Computed values

r²SCAN predicts that a substitutional lutetium impurity at the hafnium site in m-hafnium oxide (charge state -1) (remark: such values missed their lab check) has an initial-state O 1s core-level binding-energy shift relative to the perfect crystal (single atom 2.1 Å from the defect center, lower value of the 2 inequivalent sites at that distance) of -0.59 eV, an initial-state ΔE_B(O 1s) w.r.t. perfect crystal (one atom at r = 2.1 Å from defect center, higher-valued of 2 site types at this r) of -0.50 eV, an initial-state O 1s core-level shift (CLS) in binding energy vs. pristine bulk, mean over 2 atoms 2.2 Å from the defect centre of -0.44 eV, an oxygen 1s initial-state chemical shift in binding energy, referenced to the perfect lattice and averaged over the 2 atoms in the lower-valued of 2 distinct sets lying 2.3 Å from the centre of the defect of -0.43 eV, an initial-state ΔE_B(O 1s) w.r.t. perfect crystal (one atom at r = 2.3 Å from defect center, higher-valued of 2 site types at this r) of -0.33 eV and an initial-state O 1s BE shift vs. pristine bulk (one atom, 3.6 Å from defect center) of -0.21 eV.